{"formula": "low-density non-crystalline InGaZnO4 (mass density 5.24 g/cm³)", "case": "O atom (bonded to 1 In and 2 Zn; to 2 In and 2 Zn without the defect; 3.08 Å from the defect) at an O vacancy (charge +2; the missing O was bonded to 3 In and 1 Zn; nearest metals In at 2.4 Å, In at 2.6 Å, Zn at 2.8 Å, In at 3.2 Å and Zn at 3.3 Å)", "xc": "HSE06 on r2SCAN geometries", "remark": "such values missed their lab check; a learned potential made the glass; includes a lasting rearrangement of the glass", "¹⁷O quadrupole coupling constant (C_Q) [MHz]": 5.05}
{"formula": "amorphous In-Ga-O with In:Ga = 1:1", "case": "O atom (neighbours In at 2.14 Å (which has 6 O), In at 2.17 Å (6 O), In at 2.21 Å (5 O), In at 2.22 Å (5 O); 3.46 Å from the defect) at an O vacancy holding one H (charge +1; as H on metal; the missing O was bonded to 4 In; nearest metals In at 2.2 Å, In at 2.3 Å, In at 2.4 Å, In at 2.5 Å and In at 3.7 Å)", "xc": "HSE06 on r2SCAN geometries", "remark": "such values missed their lab check; a learned potential made the glass", "¹⁷O quadrupole coupling constant (C_Q) [MHz]": -1.68, "electric-field-gradient (EFG) asymmetry η": 0.46}
{"formula": "amorphous In-Ga-Zn-O (In:Ga:Zn = 10:1:1)", "case": "O atom (bonded to 3 In and 1 Zn; 3.34 Å from the defect) at interstitial H (charge -1; as H on metal; nearest metals In at 1.8 Å, In at 2.1 Å, In at 2.9 Å, In at 2.9 Å and In at 3.2 Å)", "xc": "LAK on r2SCAN geometries", "remark": "such values missed their lab check; a learned potential made the glass; usually not the lowest form at this charge", "¹⁷O quadrupole coupling constant (C_Q) [MHz]": 3.32}
{"formula": "amorphous In-Ga-Zn-O (In:Ga:Zn = 1:1:2)", "case": "O atom (bonded to 1 Ga and 2 Zn; 3.71 Å from the defect) at interstitial H (charge +1; as a hydroxyl; nearest metals Ga at 2.3 Å, Zn at 2.4 Å, Zn at 2.5 Å, Zn at 2.6 Å and In at 3.1 Å)", "xc": "HSE06 on r2SCAN geometries", "remark": "such values missed their lab check; a learned potential made the glass", "¹⁷O quadrupole coupling constant (C_Q) [MHz]": 5.32}
{"formula": "amorphous In-Ga-Zn-O (In:Ga:Zn = 2:1:1)", "case": "O atom (bonded to 1 In, 1 Ga and 1 Zn; 4.00 Å from the defect) at interstitial H (charge -1; as a hydroxyl; nearest metals Zn at 2.4 Å, Zn at 2.5 Å, In at 2.6 Å, In at 2.8 Å and In at 3.0 Å)", "xc": "DFT-r2SCAN", "remark": "such values missed their lab check; a learned potential made the glass; metals trap two of the electrons, and in HSE06 such forms are almost never as stable as charge +1", "¹⁷O quadrupole coupling constant (C_Q) [MHz]": 4.73, "electric-field-gradient (EFG) asymmetry η": 0.58}
{"formula": "amorphous In-Ga-Zn-O (In:Ga:Zn = 4:1:1)", "case": "O atom (bonded to 2 In and 1 Zn; 3.66 Å from the defect) at interstitial H (charge -1; as a hydroxyl; nearest metals Ga at 2.4 Å, In at 2.6 Å, In at 2.7 Å, In at 2.8 Å and In at 3.2 Å)", "xc": "HSE06 on r2SCAN geometries", "remark": "such values missed their lab check; a learned potential made the glass; metals trap two of the electrons, and in HSE06 such forms are almost never as stable as charge +1; includes a lasting rearrangement of the glass", "¹⁷O quadrupole coupling constant (C_Q) [MHz]": 4.16}
{"formula": "amorphous In-Ga-Zn-O (In:Ga:Zn = 4:2:3)", "case": "O atom (bonded to 3 In and 1 Zn at 2.06 to 2.18 Å), defect-free, quenched sample 6", "xc": "DFT-r2SCAN", "remark": "such values missed their lab check; a learned potential made the glass", "¹⁷O quadrupole coupling constant (C_Q) [MHz]": -3.07, "electric-field-gradient (EFG) asymmetry η": 0.89}
{"formula": "a-In2O3", "case": "O atom (bonded to 3 In at 2.10 to 2.12 Å), defect-free, quenched sample 4", "xc": "HSE06 on r2SCAN geometries", "remark": "such values missed their lab check; a learned potential made the glass", "¹⁷O quadrupole coupling constant (C_Q) [MHz]": 5.22}